Calculated properties

hexagonal HfMoN$_{2}$ (space group P-6m2) | PET-OMat-S (machine-learned potential) | lowest zone-centre optic mode frequency (negative when imaginary) 123.4 cm^-1
orthorhombic TiNbP$_{2}$ (space group Imm2) | DFT-PBE | lowest zone-centre optic mode frequency (negative when imaginary) 173.4 cm^-1